{"compound": "CoRhGe2", "space_group": "Pmn21", "method": "r2SCAN", "crystallographic density D_x [g/cm^3]": 9.00, "formation energy ΔE_cp relative to the most competing phases [meV atom⁻¹]": 38, "cohesive energy E_c [eV/atom]": 4.78, "density of states at the Fermi level [per eV per atom]": 0.29}
{"compound": "Sc4Hf3O12 (scandium hafnium oxide)", "space_group": "#146", "method": "HSE06", "volume [Å^3/atom]": 11.5}
{"compound": "HfZrTiSi4SbSe", "space_group": "Pmm2", "system": "(001) surface", "method": "r2SCAN", "remark": "on the first side of (001), next to Se and Zr", "kinetic barrier to dissociative adsorption of H2 gas with the r2SCAN meta-GGA [eV]": 2.12, "energy of dissociatively adsorbed H2 with adjacent fragments, using the r²SCAN functional [eV]": 1.84, "r²SCAN transition state energy for dissociative chemisorption of H2 [eV]": 2.12}
{"compound": "CrMoO4", "space_group": "I41md", "method": "r2SCAN+U", "rigidity modulus [GPa]": 113, "elastic modulus [GPa]": 291}
{"compound": "intermetallic FeSn4", "space_group": "#123", "system": "(111)-oriented surface", "method": "r2SCAN", "electron work function [eV]": 4.22}
{"compound": "ErMgAg", "space_group": "P-62m", "method": "r2SCAN", "volume [Å^3/atom]": 22.8}
{"compound": "beta-GeSe2", "method": "r2SCAN+rVV10", "magnetic moment per atom [Bohr magnetons per atom]": 0.00}
{"compound": "K8Na7RuC16 (potassium sodium ruthenium carbide)", "space_group": "#6", "method": "r2SCAN", "crystallographic density D_x [g/cm^3]": 2.15, "formation energy ΔE_cp relative to the most competing phases [meV atom⁻¹]": 227, "cohesive energy E_c [eV/atom]": 4.26}